DFT results

With a photovoltaic cell's simulation (drift-diffusion, with HSE06's gap and AMSET on r2SCAN's bands), we obtain for Cu2BaO2 (I41/amd) (light: 405, lifetime: 1, gap: HSE06, bands: semilocal) a cell efficiency under the laser at 405 nm of 52.2 %, an open-circuit voltage under the laser at 405 nm of 2.07 V, a short-circuit current per watt under the laser at 405 nm of 308 mA/W and a fill factor under the laser at 405 nm of 82 %.